{"compound": "thallium chloride (TlCl)", "space_group": "Fm-3m, no. 225", "system": "(1 1 0) facet, 11.2 Å film", "method": "TM", "IP [eV]": 5.17}
{"compound": "cesium hexafluoroaurate (CsAuF6)", "space_group": "R-3m, no. 166", "system": "(11-20) facet, 12.1 Å film", "method": "PBEsol", "IP [eV]": 8.69}
{"compound": "InGaP2", "space_group": "P3m1, no. 156", "system": "(11-20) facet, 4.0 Å film", "method": "PBEsol", "IP [eV]": 5.70}
{"compound": "Ca2CdO3", "space_group": "P-3m1", "system": "(10-10) surface, 11.7 Å film", "method": "r²SCAN-L", "IP [eV]": 3.34}
{"compound": "RhTaO4", "space_group": "P2/c, no. 13", "system": "(0 0 1) facet, 10.2 Å film", "method": "r²SCAN", "IP [eV]": 6.03}
{"compound": "VCoNi2Si5", "space_group": "Imm2, no. 44", "system": "(0 1 0) facet, 3.8 Å film", "method": "LDA", "IP [eV]": 4.73}
{"compound": "InSnSb", "space_group": "P63mc", "system": "(11-20) surface, 6.4 Å film", "method": "r²SCAN", "IP [eV]": 4.23}
{"compound": "zinc cyanamide (ZnCN2)", "space_group": "I-42d, no. 122", "system": "(1 1 0) facet, 9.3 Å film", "method": "r²SCAN", "IP [eV]": 6.34}
{"compound": "Y6NiBr10", "space_group": "P-1", "system": "(010) surface, 8.1 Å film", "method": "r²SCAN", "IP [eV]": 4.06}
{"compound": "Li3Ba2TaN4", "space_group": "C2/c, no. 15", "system": "(0 0 1) facet, 4.8 Å film", "method": "BEEF-vdW", "IP [eV]": 2.76}
{"compound": "ZnSnO3", "space_group": "Pnc2", "system": "(010) surface, 11.7 Å film", "method": "HSE06", "IP [eV]": 6.87}
{"compound": "NiBi2F8", "space_group": "C2/m", "system": "sheet, 1 layer", "method": "HISS", "remark": "not the ground state", "IP [eV]": 9.90}
{"compound": "Ga5PAs4", "space_group": "I-4m2", "system": "(100) surface, 6.0 Å film", "method": "HSE06", "IP [eV]": 5.48}
{"compound": "RhTeCl", "space_group": "C2/m, no. 12", "system": "2D sheet, 3 layers", "method": "optB88-vdW", "IP [eV]": 5.34}
{"compound": "Fr5Br2I3", "space_group": "C2/m, no. 12", "system": "(1 1 0) facet, 10.1 Å film", "method": "r²SCAN", "IP [eV]": 5.28}
{"compound": "alpha-CsReO4", "space_group": "I41/amd", "system": "(001) surface, 14.7 Å film", "method": "HSE06@PBE", "IP [eV]": 8.52}